First-principles data

A neutral Ni-on-Al antisite (next to 9 Al and 3 Ni) in NiCuAl2 (Cm) (36-atom cell) was studied in SOGGA, where its electronic DOS in a window of about ±0.4 eV centered on the Fermi energy equals 0.565 states/eV per atom. Within PBEsol, a (100) slab of tetragonal Ir1 O4 Rb4 (I4/m) (film 12.2 angstroms in thickness) (remark: not the ground state) is found to have a surface energy σ of 0.4 J m-2. Within PBEsol, a (110) film of Cs2 F6 Rb1 Sc1 (thickness ≈ 13 Å, indices referred to the ordered cell) is found to have an ionization potential (IP) of 7.1 eV. Within PBEsol, the neutral Sc_{Mg} defect (next to 10 Mg and 2 Sc) in tetragonal Mg7 Sc1 (I4/mmm) (72 atoms/cell) is found to have an electronic DOS in a window of about ±0.4 eV centered on the Fermi energy of 0.586 states/eV per atom.